Calculated properties

Crystal	System	Functional	Interatomic separation r(S-Ga) for the 3 Ga atoms closest to S [Å]	Longitudinal force constant Φ<sub>L</sub>(S–Ga) for the 3 Ga atoms nearest to S [eV/Å²]	Separation between sulfur and its 4th closest neighboring gallium atom [Å]	Spring constant along the line from sulfur to the 4th closest gallium atom [eV/Å²]
wurtzite gallium nitride	sulfur-for-nitrogen substitution, net charge +1 e	HSE	2.23	8.5	2.27	7.1